According to r²SCAN+rVV10, the cobalt palladium telluride Co₃PdTe₈ (C2/m) (remark: with most of the surface rearranged) has an elongation of the equilibrium shape of 1.26, a flatness of the equilibrium shape of 1.84, a share of the equilibrium shape on its main form of face of 39 %, a mean surface energy of the equilibrium shape of 0.51 J/m², a formation energy of a 5 nm particle of -0.108 eV per atom and a sphericity of the equilibrium shape of 0.82.
According to r²SCAN+D4, the terbium bromide TbBr (R3̄m) has a density of 6.43 g/cm³ and an energy above competing phases of 12 meV/atom.
At the r2SCAN level, a (112̄0)-oriented surface of Nb-Rh compound Nb₇Rh (R3̄m) (remark: on the Nb3Rh side of (11−20), with the saddle 2.33 eV below the gas) shows a barrier to splitting gaseous N2 in r2SCAN of 0.00 eV.
At the HSE06 level, ordered Hg₀.₂₅Zn₀.₇₅O (Pmn2₁) shows a calculated least direct gap of 1.27 eV, a calculated band gap with spin-orbit coupling of 1.25 eV, a density of 7.27 g/cm³ and an energy above competing phases of 55 meV/atom.
According to r²SCAN+rVV10, a (100)-oriented surface of barium titanium oxide Ba₄Ti₃O₁₀ (Cmce) has a surface energy of 1.08 J/m².
According to r2SCAN, Cd(C₅H₃O₂N₂)(N₃) (P2₁/c) has a bulk modulus of 12 GPa.
At the r2SCAN level, the Mn-Al compound Mn₂Al (I4/mmm) shows a largest atomic moment of 3.12 μB, a magnetisation of 0.00 T, a size of the spin polarisation at Fermi level of 0.00 % and a lead of parallel spins over the best other order of -41 meV per magnetic atom.
At the r2SCAN level, neutral Vac_O in vanadium oxide V₁₂O₂₉ (C2/m) (oxygen chemical potential at its upper limit) shows a formation energy of 1.76 eV.
According to r²SCAN+rVV10, Tl₂SiS₃ (P1̄) has a volume of 25.8 Å³ per atom.
At the r2SCAN level, a (110)-oriented surface of V-Ir-Ga compound V₆IrGa (Pm3̄) shows a surface energy of 3.09 J/m².
At the r²SCAN+rVV10 level, Hg8Cd15PtSe16S8 (P1) shows a formation energy of -0.50 eV per atom.
At the r2SCAN level, a (001)-oriented surface of barium palladium silicide BaPd₅Si₂ (Immm) shows a surface energy of 0.98 J/m².
According to r2SCAN, a (103)-oriented surface of Ir-Pt compound Ir₅Pt (P4/mmm) has a surface energy of 2.35 J/m².
At the r²SCAN+rVV10 level, the bismuth platinum selenide BiPtSe (P2₁3) shows a volume of 22.6 Å³ per atom.
According to the study of a defect (r²SCAN+rVV10, against HSE06's band edges), Si_As in luzonite-type In₀.₇₅Ga₀.₂₅As (P4̄3m) has a defect's formation energy in mid-gap, under the growth that favours it of 0.92 eV.
According to HSE06+D3, Sb₃AsSe₆ (P2₁/m) has a formation energy of -0.19 eV per atom.
According to r2SCAN, the Ir-Zn-In compound IrZnIn (Pmmm) has a bulk modulus of 134 GPa.
At the RPBE level, the (120) surface of Pd7Au4Hg (P-1) shows a surface energy of 0.86 J/m².
According to r2SCAN, chalcopyrite GaSb₀.₅As₀.₅ has a volume of 25.6 Å³ per atom.
At the r2SCAN level, double perovskite Sr₂CoNbO₆(311) (Fm3̄m) (spin polarisation off) (remark: may be polar) shows a surface energy of 2.03 J/m².
According to r2SCAN, the (113) surface of La2Pt3GaSi4 (P-4m2) has a surface energy of 1.37 J/m².
At the r2SCAN level, the strontium lead hafnium oxide Sr₂₃PbHf₄O₃₂ (Cmmm) shows a volume of 17.4 Å³ per atom.
According to HSE06 with spin-orbit coupling where it matters, over all directions, β-NaFeO2-type MgSnN₂ has an electron effective mass of 0.21 electron masses.
At the r2SCAN level, Ba8IrO2 (C2/m) shows a density of 4.00 g/cm³, an energy above competing phases of 30 meV/atom, a cohesive energy of 3.73 eV/atom and a states at Fermi level of 0.53 per eV per atom.